Relaxed structures from a DFT study of interstitial H in amorphous In-Ga-Mg oxide (In:Ga:Mg = 1:1:1)

They can include metastable forms and reference structures, such as a clean host or a free molecule. Learned potentials proposed many of the starting structures, and made any amorphous part.

A periodic cell (Ga22HIn22Mg22O88, charge +1), relaxed in r2SCAN:
155
Lattice="12.3275 0 0 0 12.3275 0 0 0 12.3275" pbc="T T T"
O 11.173 3.62 0.244
In 0.981 3.303 0.448
Mg 3.183 9.189 0.428
Mg 7.686 1.552 0.581
O 5.914 2.704 0.699
In 4.166 3.962 0.746
O 6.569 9.971 0.822
Mg 2.193 12.325 0.832
O 4.122 0.017 0.907
In 11.267 5.711 0.886
O 4.419 7.727 0.891
In 6.549 7.783 0.927
Mg 2.404 6.588 0.998
O 11.136 0.963 1.25
O 0.942 5.267 1.287
Ga 10.192 8.753 1.3
O 7.175 5.417 1.403
O 8.626 7.843 1.373
O 11.528 10.173 1.524
O 2.578 3.039 1.793
O 11.474 7.518 1.903
In 9.991 11.714 1.865
O 8.524 2.583 2.052
Mg 10.367 3.202 2.122
O 7.878 0.118 2.168
Ga 7.319 10.722 2.329
O 2.829 9.722 2.415
In 6.776 3.707 2.456
O 10.001 5.157 2.558
Mg 4.282 11.393 2.616
O 12.318 3.111 2.651
Mg 8.364 6.419 2.701
O 1.401 12.155 2.715
O 4.774 4.287 2.79
O 9.029 10.04 2.827
Mg 0.75 10.248 2.907
O 2.752 6.446 3.006
O 6.396 7.298 3.037
In 12.223 1.187 3.242
Mg 3.713 2.576 3.31
In 1.442 4.577 3.31
O 5.932 10.485 3.504
Mg 4.702 6.113 3.628
Ga 2.722 8.256 3.588
Ga 11.797 7.277 3.707
O 4.026 0.674 3.841
O 10.307 0.361 3.877
In 8.392 1.456 3.916
O 0.883 8.439 3.989
Ga 5.886 8.722 4.027
O 10.087 7.83 4.345
O 6.796 2.884 4.366
O 9.988 3.026 4.415
Ga 10.077 4.911 4.429
O 12.093 5.581 4.389
Ga 9.943 9.667 4.411
O 11.64 10.426 4.421
O 8.283 5.634 4.598
O 4.257 8.098 4.625
Mg 2.231 0.001 4.657
O 2.567 3.393 4.679
O 2.084 10.42 5.247
O 0.362 0.705 5.285
O 7.264 0.423 5.442
In 5.154 0.882 5.586
O 5.151 5.598 5.624
O 6.891 8.642 5.595
Ga 11.041 12.02 5.638
Ga 0.479 9.625 5.736
O 9.269 10.795 5.698
In 6.908 4.351 5.914
In 8.529 7.297 5.948
Mg 7.098 10.725 5.907
In 3.587 4.255 6.299
O 5.183 11.04 6.339
In 10.447 2.855 6.449
Mg 0.137 5.129 6.408
O 10.367 5.107 6.364
Mg 5.209 7.542 6.449
O 3.061 0.532 6.469
O 2.094 5.619 6.475
O 5.133 2.851 6.722
O 0.484 8.133 6.776
O 10.087 0.836 6.918
O 0.086 3.219 6.9
In 3.317 10.491 6.895
In 1.362 1.624 7.025
O 9.838 8.504 7.022
O 11.864 10.804 6.951
Mg 7.965 1.209 7.129
O 8.361 3.226 7.11
O 7.483 6.026 7.297
O 3.461 8.158 7.345
H 5.528 11.974 7.441
Ga 1.799 7.082 7.523
Ga 9.486 10.217 7.514
O 5.822 0.565 7.824
O 7.682 10.629 7.827
Mg 11.328 7.747 8.087
In 9.204 5.117 8.229
O 0.014 6.002 8.18
Ga 4.584 1.945 8.423
O 2.95 2.874 8.358
O 5.922 8.126 8.463
O 2.345 10.507 8.688
O 0.62 0.73 8.826
Mg 10.226 0.68 8.95
In 0.28 10.889 8.974
O 8.298 1.259 9.08
O 9.741 6.962 9.124
Ga 4.022 7.731 9.076
Ga 6.818 9.591 9.095
O 10.241 10.986 9.055
Mg 6.539 6.321 9.187
O 2.219 6.85 9.373
O 10.578 4.026 9.491
O 4.616 5.966 9.483
Mg 6.643 0.237 9.591
Ga 12.225 4.926 9.636
O 12.319 8.835 9.608
O 7.603 4.663 9.654
O 5.813 2.256 9.818
Ga 7.556 2.816 9.771
O 3.744 0.572 9.942
O 5.765 10.811 10.042
In 1.971 1.833 10.093
Mg 3.115 4.694 10.182
In 3.594 10.801 10.329
O 1.157 3.873 10.473
O 8.112 9.681 10.465
O 10.723 1.455 10.649
Ga 1.043 7.622 10.55
O 3.933 8.694 10.652
Ga 10.294 7.145 10.803
Ga 9.951 10.341 10.834
O 12.046 6.317 10.967
Ga 10.219 3.145 11.092
O 11.772 11.205 11.108
O 3.469 2.891 11.339
O 6.591 6.806 11.302
Mg 4.619 6.897 11.434
O 8.394 2.984 11.497
O 6.823 0.337 11.592
In 4.852 1.288 11.745
O 10.574 8.751 11.711
Ga 7.279 10.856 11.702
In 7.745 5.111 11.796
Ga 11.718 0.561 11.859
O 9.649 5.841 11.889
O 2.175 10.734 11.947
O 1.114 1.276 12.016
O 3.377 5.515 11.998
Mg 0.323 9.768 12.145
O 1.512 8.098 12.272
O 9.131 11.231 12.265

A periodic cell (Ga22HIn22Mg22O88, charge +1), relaxed in HSE06:
155
Lattice="12.3275 0 0 0 12.3275 0 0 0 12.3275" pbc="T T T"
O 11.175 3.606 0.228
In 0.986 3.296 0.409
Mg 3.165 9.174 0.474
Mg 7.683 1.558 0.573
O 5.901 2.687 0.728
In 4.172 3.968 0.754
O 6.595 9.983 0.799
In 11.258 5.69 0.897
O 4.444 7.745 0.892
In 6.568 7.813 0.91
Mg 2.166 12.295 0.852
O 4.08 0.018 1.003
Mg 2.377 6.568 0.983
O 11.135 0.929 1.236
O 0.925 5.247 1.27
Ga 10.207 8.728 1.292
O 7.197 5.393 1.395
O 8.633 7.847 1.387
O 11.506 10.156 1.532
O 2.564 3.064 1.771
In 9.964 11.709 1.837
O 11.475 7.493 1.908
O 8.533 2.573 2.044
Mg 10.369 3.19 2.106
O 7.871 0.13 2.164
Ga 7.294 10.746 2.315
In 6.785 3.696 2.442
O 2.808 9.713 2.437
O 12.307 3.083 2.647
O 10.007 5.138 2.558
Mg 8.368 6.408 2.689
Mg 4.229 11.373 2.668
O 1.372 12.148 2.736
O 4.785 4.278 2.783
O 9.001 10.068 2.828
Mg 0.734 10.242 2.918
O 2.746 6.443 2.982
O 6.404 7.307 3.009
In 12.192 1.169 3.247
Mg 3.687 2.562 3.275
In 1.413 4.564 3.271
O 5.909 10.479 3.482
Mg 4.725 6.134 3.556
Ga 2.709 8.238 3.587
Ga 11.789 7.282 3.717
O 10.291 0.353 3.874
O 3.998 0.681 3.859
In 8.397 1.462 3.911
O 0.877 8.436 3.997
Ga 5.887 8.72 4.007
O 10.099 7.868 4.349
O 6.865 2.933 4.357
O 9.991 3.019 4.434
Ga 10.099 4.898 4.432
O 12.089 5.579 4.383
Ga 9.941 9.702 4.387
O 11.643 10.434 4.433
O 2.564 3.43 4.622
O 8.329 5.67 4.603
O 4.259 8.096 4.599
Mg 2.19 0.003 4.674
O 0.335 0.718 5.299
O 2.076 10.424 5.272
O 7.232 0.444 5.443
In 5.117 0.855 5.586
O 5.203 5.635 5.568
O 6.887 8.65 5.576
Ga 0.471 9.63 5.749
O 9.279 10.8 5.705
Ga 11.033 12.023 5.656
In 6.966 4.39 5.883
In 8.533 7.328 5.942
Mg 7.085 10.736 5.923
In 3.624 4.339 6.145
Mg 0.154 5.099 6.415
O 10.389 5.071 6.373
Mg 5.214 7.565 6.427
O 5.167 11.055 6.362
O 3.038 0.538 6.45
In 10.456 2.844 6.459
O 2.104 5.613 6.476
O 5.109 2.916 6.649
O 0.499 8.137 6.782
O 10.07 0.841 6.94
O 0.094 3.193 6.907
In 3.304 10.501 6.908
O 9.845 8.492 7.032
O 11.866 10.808 6.964
Mg 7.949 1.231 7.122
In 1.365 1.61 7.066
O 8.363 3.237 7.117
O 7.514 6.032 7.283
O 3.477 8.146 7.34
Ga 1.809 7.078 7.521
Ga 9.49 10.203 7.512
H 5.469 12.02 7.453
O 5.753 0.614 7.819
O 7.687 10.59 7.808
Mg 11.347 7.736 8.082
In 9.225 5.125 8.226
O 0.042 5.987 8.176
Ga 4.652 2.12 8.338
O 2.956 2.817 8.413
O 5.934 8.117 8.465
O 2.358 10.506 8.701
O 0.707 0.699 8.86
Mg 10.116 0.642 8.972
In 0.286 10.89 8.98
O 8.221 1.25 9.082
O 9.777 6.95 9.122
Ga 4.039 7.71 9.068
Ga 6.832 9.588 9.095
O 10.234 10.972 9.056
Mg 6.543 6.317 9.184
O 2.233 6.859 9.363
O 10.593 4.037 9.499
O 4.627 5.954 9.496
Mg 6.497 0.301 9.62
Ga 12.252 4.915 9.638
O 0.005 8.835 9.608
O 7.631 4.684 9.655
O 5.791 2.332 9.783
Ga 7.546 2.837 9.77
O 3.775 0.478 10.143
In 2.053 1.777 10.125
O 5.792 10.798 10.056
Mg 3.134 4.669 10.209
In 3.587 10.75 10.363
O 1.178 3.857 10.482
Ga 1.059 7.622 10.54
O 8.123 9.667 10.464
O 10.708 1.439 10.627
O 3.943 8.676 10.639
Ga 10.336 7.141 10.793
Ga 9.947 10.331 10.834
O 12.07 6.312 10.954
Ga 10.224 3.131 11.076
O 11.774 11.194 11.105
O 6.599 6.808 11.316
O 3.489 2.884 11.369
Mg 4.627 6.902 11.443
O 8.395 2.998 11.485
O 6.783 0.356 11.603
O 10.579 8.747 11.709
Ga 7.268 10.871 11.661
Ga 11.715 0.555 11.839
In 7.776 5.138 11.791
In 4.817 1.253 11.852
O 9.669 5.866 11.897
O 1.109 1.264 12.021
O 3.396 5.516 12.011
O 2.167 10.701 11.987
Mg 0.32 9.759 12.15
O 9.12 11.261 12.231
O 1.514 8.083 12.268

A periodic cell (Ga22HIn22Mg22O88, charge -1), relaxed in r2SCAN:
155
Lattice="12.3275 0 0 0 12.3275 0 0 0 12.3275" pbc="T T T"
O 11.213 3.592 0.188
In 1.071 3.291 0.363
Mg 3.218 9.183 0.411
Mg 7.703 1.531 0.594
O 6.622 9.997 0.7
O 5.918 2.661 0.792
In 4.206 3.967 0.796
In 11.294 5.716 0.821
O 4.442 7.707 0.911
In 6.6 7.85 0.867
Mg 2.19 12.264 0.889
Mg 2.369 6.584 0.956
O 4.087 0.041 1.131
O 11.131 0.978 1.23
O 0.951 5.233 1.258
O 7.201 5.381 1.376
O 8.648 7.83 1.406
Ga 10.222 8.722 1.376
O 11.57 10.188 1.602
O 2.589 3.068 1.842
In 10.005 11.718 1.832
O 11.546 7.5 1.925
Mg 10.408 3.169 2.041
O 7.913 0.12 2.148
O 8.556 2.565 2.071
Ga 7.345 10.727 2.217
O 2.773 9.713 2.431
In 6.818 3.701 2.481
O 10.027 5.121 2.507
O 12.32 3.084 2.652
Mg 8.371 6.395 2.671
Mg 4.237 11.345 2.745
O 4.811 4.311 2.814
O 9.068 10.038 2.792
O 1.391 12.152 2.793
O 2.746 6.455 2.967
O 6.446 7.362 2.965
Mg 0.755 10.251 2.983
In 12.218 1.187 3.3
Mg 3.751 2.53 3.334
In 1.455 4.541 3.254
Mg 4.779 6.234 3.428
O 5.957 10.477 3.359
Ga 2.719 8.245 3.595
Ga 11.839 7.263 3.728
O 10.325 0.329 3.881
O 4.02 0.654 3.909
In 8.416 1.445 3.931
Ga 5.924 8.769 3.994
O 0.912 8.427 4.103
O 10.13 7.839 4.323
O 6.832 2.9 4.398
O 10.028 2.987 4.427
Ga 10.114 4.869 4.389
O 12.098 5.546 4.361
Ga 9.995 9.674 4.389
O 8.331 5.632 4.55
O 4.281 8.162 4.548
O 11.697 10.422 4.502
O 2.6 3.421 4.66
Mg 2.214 12.317 4.747
O 7.338 0.387 5.427
O 0.337 0.718 5.364
O 5.266 5.829 5.376
O 6.955 8.644 5.537
O 2.131 10.478 5.476
In 5.18 0.582 5.636
O 9.311 10.776 5.682
Ga 11.021 12.017 5.677
Ga 0.552 9.636 5.845
In 6.923 4.439 5.875
In 8.542 7.276 5.922
Mg 7.161 10.703 5.928
In 3.675 4.602 5.988
O 5.194 10.848 6.003
O 10.379 5.09 6.333
O 1.994 5.628 6.338
Mg 0.11 5.048 6.373
Mg 5.204 7.676 6.384
O 3.088 0.629 6.46
In 10.44 2.797 6.47
O 0.07 3.182 6.946
O 5.21 3.598 6.911
O 10.05 0.802 6.989
O 0.53 8.198 6.965
O 9.858 8.458 6.985
O 11.761 10.766 7.03
Mg 7.769 1.308 7.148
In 1.449 1.704 7.082
O 8.395 3.234 7.084
In 3.486 10.769 7.171
O 7.505 6.007 7.271
O 3.471 7.884 7.363
Ga 1.787 6.967 7.55
Ga 9.571 10.177 7.495
O 5.76 1.01 7.631
O 7.755 10.529 7.792
Mg 11.244 7.561 8.009
In 9.179 5.01 8.22
O 0.046 5.899 8.156
Ga 4.764 2.454 8.269
O 5.959 8.087 8.437
O 2.975 2.857 8.487
H 1.815 9.292 8.627
O 0.905 0.597 8.844
Mg 9.887 0.617 9.006
In 0.053 10.992 9.048
O 8.066 1.241 9.113
O 9.665 6.816 9.096
Ga 4.073 7.622 9.075
Ga 6.893 9.539 9.076
O 10.183 10.981 9.12
Mg 6.567 6.28 9.158
O 2.196 6.791 9.415
Mg 6.131 0.349 9.508
O 10.61 3.958 9.47
O 4.651 5.891 9.548
O 1.638 9.675 9.5
O 7.603 4.622 9.687
Ga 12.259 4.86 9.653
O 11.778 8.448 9.698
O 5.674 2.424 9.909
Ga 7.458 2.782 9.924
O 5.886 10.77 10.042
In 2.17 1.693 10.145
In 3.556 10.64 10.119
O 3.887 0.378 10.204
Mg 3.106 4.647 10.193
O 1.19 3.781 10.467
Ga 0.981 7.66 10.497
O 8.164 9.586 10.479
O 10.724 1.381 10.579
O 4.032 8.615 10.646
Ga 10.473 7.251 10.668
Ga 9.928 10.27 10.905
O 12.128 6.197 11.007
Ga 10.25 3.083 11.055
O 11.784 11.159 11.156
O 6.619 6.82 11.301
O 3.419 2.821 11.495
O 8.438 2.974 11.547
Mg 4.651 6.844 11.455
Ga 7.242 10.916 11.54
O 6.76 0.405 11.566
Ga 11.725 0.553 11.847
In 7.864 5.195 11.775
O 9.72 5.985 11.832
In 4.814 1.21 11.95
O 10.579 8.771 11.854
O 1.126 1.22 12.033
O 3.39 5.478 12.017
O 2.234 10.721 11.99
O 1.512 8.097 12.228
Mg 0.384 9.783 12.248
O 9.107 11.332 12.203

A periodic cell (Ga22HIn22Mg22O88, charge -1), relaxed in HSE06:
155
Lattice="12.3275 0 0 0 12.3275 0 0 0 12.3275" pbc="T T T"
O 11.205 3.575 0.197
In 1.053 3.281 0.364
Mg 3.207 9.18 0.413
Mg 7.698 1.534 0.592
O 6.646 10.007 0.693
O 5.906 2.647 0.801
In 4.199 3.952 0.798
In 11.286 5.696 0.839
O 4.458 7.736 0.902
In 6.607 7.872 0.866
Mg 2.181 12.256 0.885
Mg 2.356 6.572 0.958
O 4.069 0.049 1.143
O 11.148 0.943 1.228
O 0.941 5.216 1.264
O 7.225 5.355 1.379
O 8.646 7.839 1.429
Ga 10.231 8.705 1.362
O 11.558 10.171 1.594
O 2.575 3.063 1.824
In 9.995 11.712 1.816
O 11.538 7.481 1.929
O 7.915 0.123 2.147
O 8.557 2.556 2.07
Mg 10.403 3.168 2.064
Ga 7.337 10.738 2.22
O 2.765 9.71 2.434
In 6.814 3.686 2.469
O 10.032 5.114 2.521
O 12.315 3.06 2.663
Mg 8.367 6.386 2.669
Mg 4.218 11.345 2.745
O 4.812 4.299 2.798
O 9.058 10.059 2.795
O 1.388 12.143 2.793
O 6.437 7.363 2.948
O 2.748 6.456 2.956
Mg 0.749 10.244 2.974
In 1.435 4.531 3.247
In 12.214 1.163 3.295
Mg 3.729 2.523 3.319
O 5.939 10.465 3.338
Mg 4.783 6.229 3.401
Ga 2.718 8.24 3.586
Ga 11.836 7.268 3.733
O 10.324 0.329 3.877
O 4.018 0.657 3.916
In 8.422 1.451 3.928
Ga 5.92 8.763 3.986
O 0.914 8.425 4.102
O 10.151 7.867 4.342
O 6.872 2.936 4.393
O 10.02 2.99 4.434
Ga 10.117 4.871 4.404
O 12.101 5.55 4.362
Ga 10.004 9.696 4.371
O 4.278 8.164 4.54
O 11.709 10.426 4.505
O 2.61 3.455 4.63
O 8.357 5.666 4.567
Mg 2.204 12.302 4.754
O 5.278 5.835 5.349
O 7.331 0.402 5.418
O 0.337 0.714 5.356
O 6.953 8.645 5.525
O 2.133 10.473 5.501
In 5.171 0.562 5.633
O 9.323 10.771 5.685
Ga 11.027 12.021 5.68
In 6.933 4.457 5.871
In 3.684 4.629 5.946
In 8.542 7.298 5.931
Ga 0.553 9.633 5.851
Mg 7.165 10.709 5.934
O 5.2 10.85 6.012
O 10.394 5.064 6.344
Mg 0.12 5.03 6.384
O 2.001 5.61 6.36
Mg 5.206 7.672 6.372
O 3.077 0.622 6.452
In 10.441 2.794 6.466
O 0.073 3.159 6.925
O 5.201 3.641 6.902
O 10.061 0.809 6.991
O 0.544 8.2 6.979
O 9.857 8.445 7.014
O 11.764 10.77 7.032
Mg 7.749 1.335 7.139
In 1.454 1.699 7.088
O 8.401 3.246 7.085
In 3.491 10.77 7.175
O 7.518 6.01 7.268
O 3.49 7.845 7.361
Ga 9.58 10.17 7.492
O 5.745 1.033 7.609
Ga 1.795 6.96 7.555
O 7.766 10.514 7.784
Mg 11.259 7.548 8.02
Ga 4.765 2.486 8.247
In 9.183 5.007 8.221
O 0.06 5.882 8.166
O 5.968 8.085 8.448
O 2.973 2.832 8.481
H 1.744 9.305 8.638
O 0.918 0.625 8.852
Mg 9.854 0.614 9.004
In 0.047 11.055 9.038
O 8.047 1.254 9.101
O 9.685 6.79 9.105
Ga 4.083 7.62 9.075
Ga 6.89 9.55 9.072
O 10.19 10.982 9.115
Mg 6.567 6.278 9.162
O 2.201 6.799 9.419
Mg 6.099 0.368 9.499
O 10.612 3.955 9.485
O 1.597 9.734 9.49
O 4.656 5.898 9.573
O 7.611 4.63 9.697
Ga 12.263 4.845 9.661
O 11.796 8.397 9.722
O 5.67 2.435 9.881
Ga 7.447 2.791 9.926
O 5.89 10.787 10.031
In 3.544 10.634 10.101
O 3.882 0.364 10.233
In 2.195 1.701 10.151
Mg 3.12 4.653 10.224
O 1.206 3.781 10.482
Ga 0.979 7.616 10.517
O 8.161 9.61 10.469
O 10.709 1.372 10.577
O 4.023 8.626 10.632
Ga 10.49 7.234 10.672
Ga 9.924 10.276 10.902
O 12.133 6.163 11.028
Ga 10.243 3.072 11.06
O 11.782 11.162 11.147
O 6.624 6.824 11.324
O 3.447 2.818 11.489
O 8.431 2.98 11.542
Mg 4.655 6.858 11.464
Ga 7.241 10.93 11.529
O 6.751 0.415 11.565
Ga 11.725 0.551 11.838
In 7.875 5.212 11.778
O 10.558 8.771 11.841
O 9.726 5.993 11.854
O 1.125 1.224 12.021
In 4.811 1.194 11.966
O 3.408 5.48 12.04
O 2.232 10.714 11.995
O 1.51 8.087 12.232
Mg 0.389 9.784 12.224
O 9.108 11.347 12.19

A periodic cell (Ga22HIn22Mg22O88, charge -1), relaxed in r2SCAN:
155
Lattice="12.3275 0 0 0 12.3275 0 0 0 12.3275" pbc="T T T"
O 11.261 3.581 0.127
In 1.119 3.21 0.423
Mg 3.132 9.171 0.481
Mg 7.68 1.505 0.557
O 6.56 9.992 0.742
O 5.912 2.599 0.817
In 11.341 5.638 0.836
In 4.177 3.861 0.927
Mg 2.104 12.223 0.86
O 4.354 7.718 0.964
In 6.536 7.858 0.962
Mg 2.449 6.561 1.054
O 4.019 12.222 1.073
O 11.05 0.943 1.167
O 1.005 5.203 1.275
Ga 10.209 8.671 1.284
O 7.188 5.347 1.433
O 8.633 7.821 1.4
O 11.466 10.12 1.5
In 9.921 11.68 1.764
Mg 10.385 3.132 1.929
O 11.516 7.453 1.873
O 8.577 2.504 2.023
O 2.6 2.982 1.999
O 7.835 0.118 2.123
Ga 7.234 10.75 2.272
O 12.293 3.04 2.511
In 6.848 3.641 2.498
O 10.051 5.062 2.488
O 2.726 9.703 2.454
Mg 8.428 6.34 2.642
O 1.23 12.099 2.713
O 8.946 10.068 2.801
Mg 4.135 11.317 2.772
O 4.84 4.221 2.895
Mg 0.657 10.183 2.885
O 6.33 7.355 3.024
O 2.799 6.457 3.055
In 12.097 1.19 3.256
In 1.379 4.485 3.279
Mg 4.774 6.093 3.475
O 5.87 10.486 3.45
Ga 2.7 8.235 3.63
Mg 3.708 2.563 3.727
Ga 11.783 7.248 3.693
O 10.263 0.252 3.841
In 8.458 1.396 3.923
O 3.805 0.489 4.034
O 0.858 8.412 4.04
Ga 5.838 8.758 4.056
O 10.088 7.873 4.246
Ga 9.912 9.708 4.342
O 10.178 2.928 4.442
O 7.214 2.999 4.401
Ga 10.109 4.805 4.385
O 12.067 5.554 4.363
O 11.629 10.407 4.431
O 8.375 5.644 4.523
Mg 2.013 12.268 4.619
O 2.232 3.417 4.809
O 4.167 8.398 4.775
O 0.247 0.723 5.306
O 7.268 0.369 5.439
O 5.198 5.779 5.4
O 2.012 10.479 5.378
O 4.745 2.732 5.473
O 6.916 8.633 5.563
In 5.132 0.695 5.693
O 9.273 10.766 5.704
Ga 10.965 12.006 5.686
Ga 0.421 9.617 5.772
In 6.835 4.371 5.906
In 8.599 7.281 5.852
Mg 7.074 10.711 5.971
In 3.686 4.389 6.146
O 10.39 5.075 6.347
O 5.114 10.978 6.313
Mg 0.161 5.052 6.378
Mg 5.319 7.503 6.434
H 2.763 0.779 6.462
In 10.408 2.831 6.527
O 2.091 5.606 6.461
In 3.417 10.009 6.799
O 0.572 8.183 6.871
O 9.952 8.433 6.935
O 10.01 0.807 6.958
In 1.366 1.722 7.006
O 11.802 10.782 6.983
Mg 7.765 1.328 7.146
O 0.025 3.216 7.098
O 8.382 3.256 7.163
O 7.544 6.05 7.194
O 3.516 7.948 7.393
Ga 9.507 10.106 7.489
O 5.435 4.275 7.618
Ga 1.781 6.985 7.583
O 5.744 1.176 7.687
O 7.695 10.365 7.794
Mg 11.38 7.73 8.101
In 9.198 5.136 8.211
O 0.053 5.98 8.161
Ga 4.898 2.679 8.368
O 3.061 2.909 8.484
O 5.9 7.939 8.462
O 2.423 10.451 8.581
O 0.833 0.663 8.818
Mg 6.262 5.776 8.783
Mg 9.932 0.55 8.969
In 0.344 10.885 8.952
O 10.196 10.901 9.043
O 8.076 1.177 9.11
O 9.801 6.972 9.101
Ga 6.841 9.403 9.1
Ga 4.069 7.602 9.16
O 2.228 6.786 9.418
Mg 6.072 0.342 9.507
O 10.585 4.059 9.472
Ga 12.275 4.861 9.602
O 7.635 4.631 9.68
O 4.576 5.889 9.73
O 0.056 8.837 9.667
Ga 7.517 2.755 9.892
O 5.722 2.44 10.045
O 5.793 10.699 9.973
In 2.162 1.703 10.082
O 3.892 0.381 10.203
Mg 3.105 4.604 10.298
In 3.576 10.664 10.307
O 10.693 1.421 10.527
O 1.196 3.822 10.456
O 8.106 9.553 10.485
Ga 1.071 7.572 10.587
O 3.923 8.615 10.7
Ga 10.309 7.099 10.791
Ga 9.911 10.28 10.809
Ga 10.237 3.119 11.023
O 12.061 6.269 10.95
O 11.74 11.182 11.071
O 8.434 2.969 11.538
Mg 4.64 6.813 11.542
O 6.578 6.859 11.466
O 6.713 0.327 11.558
O 3.333 2.767 11.576
Ga 7.211 10.859 11.554
O 10.581 8.711 11.701
Ga 11.686 0.557 11.779
In 7.729 5.174 11.783
O 9.661 5.833 11.91
O 2.117 10.657 11.936
O 1.098 1.189 11.99
In 4.789 1.178 11.983
O 3.425 5.405 12.137
Mg 0.278 9.715 12.071
O 9.076 11.275 12.151
O 1.496 8.036 12.315

A periodic cell (Ga22HIn22Mg22O88, charge -1), relaxed in HSE06:
155
Lattice="12.3275 0 0 0 12.3275 0 0 0 12.3275" pbc="T T T"
O 11.251 3.572 0.145
In 1.108 3.2 0.415
Mg 3.121 9.162 0.486
Mg 7.671 1.514 0.564
O 6.576 9.992 0.737
O 5.897 2.581 0.838
In 11.337 5.626 0.848
In 4.163 3.843 0.932
O 4.354 7.721 0.942
Mg 2.106 12.215 0.858
Mg 2.452 6.544 1.028
In 6.53 7.868 0.955
O 4.013 12.215 1.087
O 11.063 0.899 1.163
O 0.997 5.189 1.263
Ga 10.214 8.65 1.27
O 7.219 5.316 1.429
O 8.625 7.837 1.424
O 11.45 10.106 1.502
In 9.901 11.672 1.754
O 11.511 7.439 1.876
O 8.569 2.502 2.033
O 2.579 2.979 1.988
Mg 10.373 3.146 1.961
O 7.834 0.121 2.12
Ga 7.225 10.759 2.271
O 12.279 3.019 2.525
In 6.832 3.635 2.495
O 10.059 5.069 2.498
O 2.718 9.702 2.451
Mg 8.426 6.332 2.633
O 1.225 12.086 2.707
O 8.931 10.093 2.818
Mg 4.12 11.314 2.78
O 4.833 4.224 2.881
Mg 0.647 10.176 2.88
O 2.792 6.461 3.027
O 6.318 7.351 3.001
In 12.089 1.16 3.231
In 1.358 4.484 3.255
O 5.859 10.476 3.434
Mg 4.763 6.096 3.464
Ga 2.696 8.229 3.61
Mg 3.681 2.564 3.728
Ga 11.782 7.259 3.699
O 10.254 0.264 3.842
In 8.453 1.412 3.924
O 3.79 0.481 4.047
O 0.86 8.419 4.033
Ga 5.836 8.75 4.038
O 10.107 7.901 4.271
Ga 9.916 9.729 4.336
O 10.15 2.948 4.443
O 7.206 3.023 4.403
Ga 10.121 4.824 4.398
O 12.067 5.564 4.363
O 11.635 10.415 4.438
O 8.399 5.679 4.532
Mg 2.003 12.25 4.608
O 4.171 8.37 4.74
O 2.244 3.482 4.776
O 0.244 0.71 5.288
O 7.264 0.385 5.438
O 5.213 5.782 5.388
O 2.019 10.482 5.403
O 4.705 2.712 5.471
O 6.908 8.637 5.548
In 5.13 0.702 5.691
O 9.288 10.771 5.716
Ga 10.961 12.005 5.688
Ga 0.426 9.624 5.778
In 6.867 4.401 5.904
In 8.591 7.307 5.858
Mg 7.059 10.721 5.973
In 3.702 4.401 6.111
O 5.099 10.993 6.309
Mg 0.188 5.028 6.386
O 10.408 5.059 6.358
Mg 5.294 7.518 6.413
H 2.746 0.835 6.486
In 10.398 2.833 6.51
O 2.114 5.598 6.488
In 3.413 10.041 6.829
O 0.563 8.171 6.853
O 10.033 0.818 6.961
In 1.289 1.652 7.019
O 9.931 8.433 6.962
O 11.825 10.794 6.988
Mg 7.746 1.349 7.15
O 0.017 3.187 7.076
O 8.39 3.262 7.157
O 7.574 6.048 7.196
O 3.518 7.981 7.382
Ga 9.49 10.107 7.497
O 5.452 4.273 7.588
Ga 1.785 6.993 7.573
O 5.731 1.184 7.688
O 7.681 10.36 7.783
Mg 11.381 7.709 8.086
In 9.214 5.128 8.216
O 0.072 5.962 8.166
Ga 4.911 2.698 8.374
O 5.901 7.94 8.45
O 3.103 2.959 8.597
O 2.423 10.47 8.601
O 0.845 0.651 8.847
Mg 6.266 5.77 8.766
Mg 9.92 0.553 8.967
In 0.34 10.873 8.957
O 10.185 10.906 9.039
O 8.075 1.194 9.104
O 9.825 6.946 9.103
Ga 4.073 7.6 9.148
Ga 6.829 9.41 9.095
O 2.235 6.832 9.397
Mg 6.059 0.358 9.516
O 10.597 4.062 9.496
Ga 12.289 4.86 9.62
O 7.645 4.637 9.684
O 4.577 5.888 9.714
O 0.048 8.833 9.652
Ga 7.522 2.762 9.904
O 5.735 2.447 10.044
O 5.795 10.71 9.971
In 2.188 1.692 10.094
O 3.899 0.366 10.231
Mg 3.145 4.537 10.287
In 3.58 10.658 10.318
O 10.688 1.409 10.531
O 1.198 3.817 10.486
O 8.101 9.564 10.471
Ga 1.073 7.581 10.573
O 3.941 8.62 10.681
Ga 10.339 7.094 10.784
Ga 9.908 10.276 10.802
Ga 10.244 3.105 11.032
O 12.078 6.272 10.95
O 11.745 11.169 11.061
O 8.44 2.977 11.541
Mg 4.641 6.804 11.531
O 6.578 6.849 11.487
Ga 7.215 10.863 11.548
O 6.714 0.329 11.564
O 3.345 2.734 11.601
O 10.575 8.708 11.691
Ga 11.691 0.541 11.77
In 7.753 5.19 11.782
O 9.674 5.86 11.924
O 2.122 10.65 11.939
O 1.096 1.183 11.988
In 4.792 1.157 12.008
O 3.445 5.381 12.128
Mg 0.279 9.716 12.078
O 9.078 11.267 12.143
O 1.496 8.035 12.301
